Calculated properties

Formula & Symmetry & System & Method & Result \\
\hline
ilmenite-type CaO3Sn & - & (10-11) face, d_slab = 4.5 Å & GGA-PBEsol & electron affinity 2.26 eV \\
Ag2Al2Se3Te & C2 & - & DD-r2SCANH & calculated Eg 2.43 eV \\